{"formula": "Ti4FeSi", "sg": "P4/mcc, #124", "xc": "DFT-r2SCAN", "mean Bader basin volume (Ti) [Å³]": 13.3, "mean Bader basin volume (Fe) [Å³]": 18.9, "mean Bader basin volume (Si) [Å³]": 20.4}
{"formula": "Ca2Cu2Zn", "sg": "C2/c, #15", "xc": "DFT-r2SCAN", "reflectance (450 nm) [%]": 63, "reflectance (550 nm) [%]": 74, "reflectance (633 nm) [%]": 73, "reflectance (650 nm) [%]": 73}
{"formula": "KTl2UBr6", "sg": "R3, #146", "xc": "r2SCAN+U", "other spins edge below the valence band top [eV]": 1.96, "other spins edge above the conduction band bottom [eV]": 0.12}
{"formula": "Sr2Rh4CuSn3", "sg": "P-4m2, #115", "xc": "DFT-r2SCAN", "resistivity times mean free path along worst axis [×10⁻¹⁶ Ω m²]": 33.7}